First-principles data

PET-MAD-S 1.6+D3(BJ) (machine-learned potential) gives ordered Cs₀.₅Li₂.₅Bi (P3m1, #156) a modulus of rigidity (Hill average) of 11.96 GPa, a Young's modulus E in the Hill approximation of 29.18 GPa, a second-order elastic constant C11 of 49.22 GPa, a second-order elastic constant C12 of 8.97 GPa, a second-order elastic constant C13 of 0.78 GPa and a second-order elastic constant C33 of 39.30 GPa.

PET-OMAD-S (machine-learned potential) predicts that PtPdAgB (R3m, #160) has a modulus of rigidity (Hill average) of 13.35 GPa, a Young's modulus E in the Hill approximation of 38.72 GPa, a second-order elastic constant C11 of 131.7 GPa, a second-order elastic constant C12 of 121.8 GPa, a second-order elastic constant C13 of 152.7 GPa and a second-order elastic constant C33 of 217.3 GPa.

PET-OMat-S (machine-learned potential) predicts that HfNb5B4 (P4/m) has a modulus of rigidity (Hill average) of 152.2 GPa, a Young's modulus E in the Hill approximation of 373.2 GPa, a maximum zone-centre vibrational frequency of the computational cell of 634.5 cm^-1, a formation energy referenced to the P4/mbm phases of Nb₃B₂ and Hf₃B₂ of 11.52 meV atom⁻¹, a polycrystalline Poisson's ratio ν (Hill average) of 0.226 and a longitudinal wave velocity of the polycrystalline aggregate of 7.029 km/s.

MACE-MPA-0 (machine-learned potential) predicts that Ag₂In₂Se₃S (Pc, #7) has a modulus of rigidity (Hill average) of 12.46 GPa, a Young's modulus E in the Hill approximation of 34.00 GPa, a maximum zone-centre vibrational frequency of the computational cell of 291.0 cm^-1, a formation energy referenced to the Pna21 phases of AgInS₂ and AgInSe₂ of 1.342 meV atom⁻¹, a polycrystalline Poisson's ratio ν (Hill average) of 0.364 and a longitudinal wave velocity of the polycrystalline aggregate of 3.337 km/s.